DFT results

free-standing (111) slab of polar orthorhombic (Pca21) HfO<sub>2</sub> with 10 cation layers, polar along c, added OH⁻/H⁺ ion pairs at 1 per 45 Å² cell, anion on the positive face and cation on the negative | one-shot HSE06 on r2SCAN+rVV10 orbitals and geometries (remark: not checked against measurements) | surface energy σ (mean of both faces, relative to the crystal and free H2O at 0 K): 0.97 J/m^2 | E<sub>rel</sub> w.r.t. monoclinic P21/c bulk and H<sub>2</sub>O(g) at 0 K: 208.0 meV per cation | bulk energy difference ΔE, parent phase minus monoclinic (P21/c) phase: 71.9 meV per cation | H<sub>2</sub>O adsorption energy per pair of charges placed on the faces, relative to the clean slab (negative if exothermic): -3.055 eV
isolated (110)-oriented ZnO slab with 10 cation planes, cut from the F-43m zinc blende structure, indexing cell 4.5 × 4.5 × 4.5 Å, surface cell 2×2, H<sub>2</sub>O coverage per face: 3 per 58 Å² | one-shot HSE06 on r2SCAN+rVV10 orbitals and geometries (remark: the same calculation in r2SCAN+rVV10 missed its lab check) | surface energy σ (mean of both faces, relative to the crystal and free H2O at 0 K): 0.07 J/m^2 | total-energy change on adsorption per H<sub>2</sub>O added to the pristine slab (negative if stabilizing): -1.157 eV